{"formula": "Li2Mn2CoO8", "sg": "No. 12", "xc": "DFT-PBEsol", "remark": "doubtful", "shortest center-to-vertex distance in the O coordination polyhedron [Å]": 1.822, "distance from O to its farthest first-shell neighbor [Å]": 1.969}